Computed values

compound; symmetry; system; method; remark; result
hydroxylated monoclinic HfO2(-111), with 2.3 terminal OH, 2.3 bridging OH and 2.3 H2O per nm²; -; one impact of a neutral 25 eV Ar atom, normal incidence, impact parameter 1.16 Å to H (0.2 Å above the top) and 1.18 Å to O (0.3 Å below the top), slab at 0 K; r2SCAN molecular dynamics; "not checked against measurements; one trajectory, not a mean"; "angle of reflection θ_r of Ar relative to the normal 24 deg; scattering angle θ of reflected argon (from the direction of incidence) 156 deg"
wurtzite aluminium nitride; P6₃mc, no. 186; Al-site Fe, μ_tot(q = 0) = 5 μB, μ_tot(q = -1) = 4 μB; r2SCAN + one-dimensional multiphonon theory with HSE06 coupling; "other routes probably dominate; such values missed their lab check badly, and real capture can be far faster"; direct nonradiative multiphonon electron capture cross section at T = 300 K, initial charge state 0 2.1e-22 cm²